DFT results

r2SCAN meta-GGA gives tetragonal La3Pd2B2N3 in No. 139 an interband ε2 (3 eV) of 6.5 and an interband ε2 (5 eV) of 5.4.